DFT results

formula & system & theory & remark & spring constant along the C–Ga axis for each of the 4 nearest Ga atoms [eV/Å²] \\
\hline
gallium(III) antimonide & C dopant on a Sb site (C_Sb), charge state -1 & DFT-PBEsol & the host's gap nearly or wholly closes in this functional & 5.8 \\